Simulation summary

According to DFT-r2SCAN, an In atom (with a share of the trapped electrons; neighbours O at 2.11, 2.22, 2.22, 2.37 and 2.39 Å; nearest metal Ga at 2.77 Å; 1.86 Å from the defect) at an O vacancy holding one H (charge -1; as H on metal; the missing O was bonded to 1 In and 2 Ga; nearest metals Ga at 1.4 Å, In at 1.9 Å, Ga at 2.1 Å, In at 3.4 Å and Ga at 3.5 Å) in amorphous oxide with a metal composition of In:Ga:Zn = 1:4:1 (remark: not checked against measurements; a learned potential made the glass; metals trap two of the electrons, and in HSE06 such forms are almost never as stable as charge +1; without the cell's charged background, about 0.2 eV higher per unit of positive charge; with the core hole its sign may differ) has an In 1s XPS binding energy shift (initial-state approximation) referenced to the mean of all In sites in the defect-free film of -0.27 eV and an initial-state In 1s core-level shift (CLS) from the same atom's binding energy in the pristine structure of 0.04 eV.

At the DFT-r2SCAN level, an In atom (bonded to 6 O; to 5 O without the defect; 3.88 Å from the defect) at an O vacancy (charge 0; the missing O was bonded to 1 In, 1 Ga and 2 Zn; nearest metals Ga at 1.7 Å, In at 1.9 Å, Zn at 2.0 Å, Zn at 2.6 Å and Ga at 2.8 Å) in amorphous oxide with a metal composition of In:Ga:Zn = 2:1:3 (remark: not checked against measurements; a learned potential made the glass; it may ionize in a larger cell; with the core hole its sign may differ) shows an In 1s XPS binding energy shift (initial-state approximation) referenced to the mean of all In sites in the defect-free film of -0.44 eV and an initial-state In 1s core-level shift (CLS) from the same atom's binding energy in the pristine structure of -0.23 eV.

At the DFT-r2SCAN level, an In atom (neighbours O at 2.05, 2.09, 2.36 and 2.43 Å; H at 1.69 Å; nearest metal Ga at 3.12 Å; 1.69 Å from the defect) at an O vacancy holding two H (charge 0; as two H on metals; the missing O was bonded to 2 In and 1 Ga; nearest metals In at 2.0 Å, Ga at 2.0 Å, In at 2.9 Å, Ga at 3.6 Å and Ga at 3.9 Å) in amorphous InGaZnO₄ (remark: not checked against measurements; a learned potential made the glass; includes a lasting rearrangement of the glass; with the core hole its sign may differ) shows an In 1s XPS binding energy shift (initial-state approximation) referenced to the mean of all In sites in the defect-free film of -0.11 eV and an initial-state In 1s core-level shift (CLS) from the same atom's binding energy in the pristine structure of 0.39 eV.

According to DFT-r2SCAN, an In atom (bonded to 6 O; 2.88 Å from the defect) at interstitial H (charge +1; as a hydroxyl; nearest metals In at 2.7 Å, In at 2.7 Å, In at 2.8 Å, In at 2.8 Å and In at 2.9 Å) in amorphous oxide with a metal composition of In:Ga:Zn = 10:1:1 (remark: not checked against measurements; a learned potential made the glass; without the cell's charged background, about 0.2 eV higher per unit of positive charge; with the core hole its sign may differ) has an In 1s XPS binding energy shift (initial-state approximation) referenced to the mean of all In sites in the defect-free film of 0.12 eV and an initial-state In 1s core-level shift (CLS) from the same atom's binding energy in the pristine structure of 0.30 eV.

At the DFT-r2SCAN level, an In atom (bonded to 6 O; 2.94 Å from the defect) at interstitial H (charge +1; as a hydroxyl; nearest metals Ga at 2.4 Å, Ga at 2.4 Å, In at 2.9 Å, In at 3.1 Å and Ga at 3.1 Å) in amorphous oxide with a metal composition of In:Ga:Zn = 2:2:1 (remark: not checked against measurements; a learned potential made the glass; without the cell's charged background, about 0.2 eV higher per unit of positive charge; with the core hole its sign may differ) shows an In 1s XPS binding energy shift (initial-state approximation) referenced to the mean of all In sites in the defect-free film of -0.13 eV and an initial-state In 1s core-level shift (CLS) from the same atom's binding energy in the pristine structure of 0.10 eV.

At the DFT-r2SCAN level, an In atom (bonded to 5 O; 3.58 Å from the defect) at interstitial H (charge +1; as a hydroxyl; nearest metals Zn at 2.4 Å, Zn at 2.5 Å, Zn at 2.6 Å, In at 2.8 Å and In at 3.6 Å) in amorphous oxide with a metal composition of In:Ga:Zn = 4:2:3 (remark: not checked against measurements; a learned potential made the glass; includes a lasting rearrangement of the glass; without the cell's charged background, about 0.2 eV higher per unit of positive charge; with the core hole its sign may differ) shows an In 1s XPS binding energy shift (initial-state approximation) referenced to the mean of all In sites in the defect-free film of 0.10 eV and an initial-state In 1s core-level shift (CLS) from the same atom's binding energy in the pristine structure of -0.18 eV.

According to DFT-r2SCAN, an In atom (bonded to 5 O; 2.73 Å from the defect) at interstitial H (charge +1; as a hydroxyl; nearest metals Zn at 2.4 Å, In at 2.7 Å, In at 2.7 Å, Zn at 2.8 Å and In at 2.9 Å) in amorphous In-Zn oxide (In:Zn = 2:1) (remark: not checked against measurements; a learned potential made the glass; includes a lasting rearrangement of the glass; without the cell's charged background, about 0.2 eV higher per unit of positive charge; with the core hole its sign may differ) has an In 1s XPS binding energy shift (initial-state approximation) referenced to the mean of all In sites in the defect-free film of -0.09 eV and an initial-state In 1s core-level shift (CLS) from the same atom's binding energy in the pristine structure of 0.00 eV.

At the DFT-r2SCAN level, an In atom (bonded to 5 O; to 6 O without the defect; 2.60 Å from the defect) at an O vacancy holding one H (charge +1; as H on metal; the missing O was bonded to 4 In; nearest metals In at 2.0 Å, In at 2.3 Å, In at 2.6 Å, In at 2.6 Å and In at 3.5 Å) in amorphous oxide with a metal composition of In:Ga:Zn = 4:1:1 (remark: not checked against measurements; a learned potential made the glass; without the cell's charged background, about 0.2 eV higher per unit of positive charge; with the core hole its sign may differ) shows an In 1s XPS binding energy shift (initial-state approximation) referenced to the mean of all In sites in the defect-free film of 0.20 eV and an initial-state In 1s core-level shift (CLS) from the same atom's binding energy in the pristine structure of 0.25 eV.

According to DFT-r2SCAN, an In atom (with a share of the trapped electrons; neighbours O at 2.10, 2.25, 2.28 and 2.29 Å; nearest metal In at 2.78 Å; 4.9 Å from the defect) at interstitial H (charge -1; as a hydroxyl; nearest metals Zn at 2.5 Å, Ga at 2.5 Å, Zn at 2.5 Å, In at 2.6 Å and In at 2.8 Å) in amorphous oxide with a metal composition of In:Ga:Zn = 3:1:1 (remark: not checked against measurements; a learned potential made the glass; it may ionize in a larger cell; metals trap two of the electrons, and in HSE06 such forms are almost never as stable as charge +1; includes a lasting rearrangement of the glass; without the cell's charged background, about 0.2 eV higher per unit of positive charge; with the core hole its sign may differ) has an In 1s XPS binding energy shift (initial-state approximation) referenced to the mean of all In sites in the defect-free film of 0.36 eV and an initial-state In 1s core-level shift (CLS) from the same atom's binding energy in the pristine structure of 0.61 eV.

According to DFT-r2SCAN, an In atom (bonded to 6 O; 3.09 Å from the defect) at interstitial H (charge +1; as a hydroxyl; nearest metals In at 2.5 Å, In at 2.7 Å, In at 2.8 Å, In at 2.8 Å and In at 2.9 Å) in amorphous In-Zn oxide (In:Zn = 5:1) (remark: not checked against measurements; a learned potential made the glass; without the cell's charged background, about 0.2 eV higher per unit of positive charge; with the core hole its sign may differ) has an In 1s XPS binding energy shift (initial-state approximation) referenced to the mean of all In sites in the defect-free film of -0.47 eV and an initial-state In 1s core-level shift (CLS) from the same atom's binding energy in the pristine structure of 0.00 eV.

According to DFT-r2SCAN, an In atom (bonded to 5 O; 3.86 Å from the defect) at an O vacancy (charge 0; the missing O was bonded to 2 In and 2 Zn; nearest metals In at 2.0 Å, Zn at 2.0 Å, Zn at 2.1 Å, In at 2.4 Å and Zn at 3.4 Å) in a-InZnO (In:Zn = 1:2) (remark: not checked against measurements; a learned potential made the glass; it may ionize in a larger cell; with the core hole its sign may differ) has an In 1s XPS binding energy shift (initial-state approximation) referenced to the mean of all In sites in the defect-free film of 0.16 eV and an initial-state In 1s core-level shift (CLS) from the same atom's binding energy in the pristine structure of 0.01 eV.

At the DFT-r2SCAN level, an In atom (bonded to 5 O; 3.93 Å from the defect) at an O vacancy holding one H (charge -1; as H on metal; the missing O was bonded to 1 In and 3 Zn; nearest metals Ga at 1.5 Å, In at 1.8 Å, Zn at 2.5 Å, Zn at 2.6 Å and Zn at 3.3 Å) in amorphous oxide with a metal composition of In:Ga:Zn = 1:1:4 (remark: not checked against measurements; a learned potential made the glass; metals trap two of the electrons, and in HSE06 such forms are almost never as stable as charge +1; without the cell's charged background, about 0.2 eV higher per unit of positive charge; with the core hole its sign may differ) shows an In 1s XPS binding energy shift (initial-state approximation) referenced to the mean of all In sites in the defect-free film of -0.11 eV and an initial-state In 1s core-level shift (CLS) from the same atom's binding energy in the pristine structure of -0.18 eV.

At the DFT-r2SCAN level, an In atom (bonded to 5 O; 3.06 Å from the defect) at interstitial H (charge +1; as a hydroxyl; nearest metals Ga at 2.3 Å, In at 2.5 Å, Ga at 2.7 Å, Ga at 2.8 Å and In at 3.1 Å) in a-InGaO (In:Ga = 1:2) (remark: not checked against measurements; a learned potential made the glass; without the cell's charged background, about 0.2 eV higher per unit of positive charge; with the core hole its sign may differ) shows an In 1s XPS binding energy shift (initial-state approximation) referenced to the mean of all In sites in the defect-free film of 0.02 eV and an initial-state In 1s core-level shift (CLS) from the same atom's binding energy in the pristine structure of -0.09 eV.

According to DFT-r2SCAN, an In atom (neighbours O at 2.15, 2.16, 2.19, 2.20, 2.24 and 2.54 Å; nearest metal Zn at 3.18 Å; 3.71 Å from the defect) at interstitial H (charge +1; as a hydroxyl; nearest metals In at 2.5 Å, In at 2.7 Å, In at 2.7 Å, Zn at 2.8 Å and Zn at 2.9 Å) in a-InZnO (In:Zn = 1:1) (remark: not checked against measurements; a learned potential made the glass; includes a lasting rearrangement of the glass; without the cell's charged background, about 0.2 eV higher per unit of positive charge; with the core hole its sign may differ) has an In 1s XPS binding energy shift (initial-state approximation) referenced to the mean of all In sites in the defect-free film of -0.03 eV and an initial-state In 1s core-level shift (CLS) from the same atom's binding energy in the pristine structure of 0.30 eV.

According to DFT-r2SCAN, an In atom (bonded to 5 O and 1 H; to 6 O without the defect; 2.36 Å from the defect) at an O vacancy holding one H (charge -1; as H on metal; the missing O was bonded to 3 In and 1 Ga; nearest metals Ga at 1.3 Å, In at 1.7 Å, In at 2.6 Å, In at 2.6 Å and In at 3.7 Å) in amorphous In-Ga oxide (In:Ga = 3:1) (remark: not checked against measurements; a learned potential made the glass; metals trap two of the electrons, and in HSE06 such forms are almost never as stable as charge +1; without the cell's charged background, about 0.2 eV higher per unit of positive charge; with the core hole its sign may differ) has an In 1s XPS binding energy shift (initial-state approximation) referenced to the mean of all In sites in the defect-free film of -0.02 eV and an initial-state In 1s core-level shift (CLS) from the same atom's binding energy in the pristine structure of 0.26 eV.

According to DFT-r2SCAN, an In atom (bonded to 6 O; 3.60 Å from the defect) at interstitial H (charge -1; as H on metal; nearest metals Zn at 1.7 Å, Zn at 1.7 Å, In at 3.0 Å, In at 3.2 Å and Ga at 3.3 Å) in amorphous In-Ga-Zn oxide (In:Ga:Zn = 3:1:2) (remark: not checked against measurements; a learned potential made the glass; the structure isn't a minimum in HSE06; usually not the lowest form at this charge; includes a lasting rearrangement of the glass; without the cell's charged background, about 0.2 eV higher per unit of positive charge; with the core hole its sign may differ) has an In 1s XPS binding energy shift (initial-state approximation) referenced to the mean of all In sites in the defect-free film of -0.70 eV and an initial-state In 1s core-level shift (CLS) from the same atom's binding energy in the pristine structure of -0.21 eV.

According to DFT-r2SCAN, an In atom (bonded to 5 O; 3.90 Å from the defect) at interstitial H (charge -1; as H on metal; nearest metals Zn at 1.7 Å, Zn at 1.7 Å, Zn at 2.7 Å, In at 2.9 Å and Zn at 3.0 Å) in amorphous oxide with a metal composition of In:Ga:Zn = 1:1:2 (remark: not checked against measurements; a learned potential made the glass; usually not the lowest form at this charge; without the cell's charged background, about 0.2 eV higher per unit of positive charge; with the core hole its sign may differ) has an In 1s XPS binding energy shift (initial-state approximation) referenced to the mean of all In sites in the defect-free film of 0.08 eV and an initial-state In 1s core-level shift (CLS) from the same atom's binding energy in the pristine structure of 0.08 eV.

According to DFT-r2SCAN, an In atom (bonded to 5 O; to 6 O without the defect; 2.33 Å from the defect) at an O vacancy (charge +2; the missing O was bonded to 3 In; nearest metals In at 2.1 Å, In at 2.1 Å, In at 2.3 Å, In at 3.5 Å and In at 3.6 Å) in amorphous In₂O₃ (remark: not checked against measurements; a learned potential made the glass; includes a lasting rearrangement of the glass; without the cell's charged background, about 0.2 eV higher per unit of positive charge; with the core hole its sign may differ) has an In 1s XPS binding energy shift (initial-state approximation) referenced to the mean of all In sites in the defect-free film of 0.36 eV and an initial-state In 1s core-level shift (CLS) from the same atom's binding energy in the pristine structure of 0.26 eV.

At the DFT-r2SCAN level, an In atom (bonded to 6 O; 3.70 Å from the defect) at an O vacancy holding two H (charge +2; as one H on metal and a hydroxyl; the missing O was bonded to 1 In, 1 Ga and 2 Zn; nearest metals In at 1.8 Å, Zn at 2.0 Å, Zn at 2.2 Å, Ga at 2.4 Å and Zn at 3.6 Å) in amorphous oxide with a metal composition of In:Ga:Zn = 2:1:1 (remark: not checked against measurements; a learned potential made the glass; without the cell's charged background, about 0.2 eV higher per unit of positive charge; with the core hole its sign may differ) shows an In 1s XPS binding energy shift (initial-state approximation) referenced to the mean of all In sites in the defect-free film of 0.16 eV and an initial-state In 1s core-level shift (CLS) from the same atom's binding energy in the pristine structure of -0.05 eV.

According to DFT-r2SCAN, an In atom (bonded to 5 O; 2.65 Å from the defect) at interstitial H (charge +1; as a hydroxyl; nearest metals In at 2.5 Å, In at 2.7 Å, In at 2.8 Å, Zn at 2.8 Å and In at 2.9 Å) in amorphous In-Ga-Zn oxide (In:Ga:Zn = 2:1:2) (remark: not checked against measurements; a learned potential made the glass; includes a lasting rearrangement of the glass; without the cell's charged background, about 0.2 eV higher per unit of positive charge; with the core hole its sign may differ) has an In 1s XPS binding energy shift (initial-state approximation) referenced to the mean of all In sites in the defect-free film of 0.43 eV and an initial-state In 1s core-level shift (CLS) from the same atom's binding energy in the pristine structure of 0.16 eV.

At the DFT-r2SCAN level, an In atom (bonded to 5 O; 3.86 Å from the defect) at an O vacancy holding two H (charge +2; as one H on metal and a hydroxyl; the missing O was bonded to 2 Ga and 1 Zn; nearest metals Ga at 1.7 Å, Zn at 1.9 Å, Ga at 2.5 Å, Ga at 3.1 Å and In at 3.5 Å) in amorphous oxide with a metal composition of In:Ga:Zn = 1:3:2 (remark: not checked against measurements; a learned potential made the glass; without the cell's charged background, about 0.2 eV higher per unit of positive charge; with the core hole its sign may differ) shows an In 1s XPS binding energy shift (initial-state approximation) referenced to the mean of all In sites in the defect-free film of 0.60 eV and an initial-state In 1s core-level shift (CLS) from the same atom's binding energy in the pristine structure of 0.20 eV.

At the DFT-r2SCAN level, an In atom (bonded to 5 O; 3.97 Å from the defect) at an O vacancy (charge +2; the missing O was bonded to 1 Ga and 2 Zn; nearest metals Zn at 2.4 Å, Ga at 2.5 Å, Zn at 2.7 Å, Zn at 3.0 Å and Zn at 3.4 Å) in amorphous oxide with a metal composition of In:Ga:Zn = 5:1:3 (remark: not checked against measurements; a learned potential made the glass; includes a lasting rearrangement of the glass; without the cell's charged background, about 0.2 eV higher per unit of positive charge; with the core hole its sign may differ) shows an In 1s XPS binding energy shift (initial-state approximation) referenced to the mean of all In sites in the defect-free film of -0.03 eV and an initial-state In 1s core-level shift (CLS) from the same atom's binding energy in the pristine structure of -0.12 eV.